Calculated properties

Within r2SCAN, V15AuC8 in Cm is found to have a net moment of 0.00 μB per atom.
InZr$_4$Ge$_7$ in I$\bar{4}$m2 was studied in r2SCAN, where its net moment equals 0.00 μB per atom.
IrSb$_2$ in P2$_1$/c was studied in r2SCAN, where its net moment equals 0.00 μB per atom.
Within r2SCAN+rVV10, thallium pyrovanadate in P$\bar{3}$m1 is found to have a net moment of 0.00 μB per atom.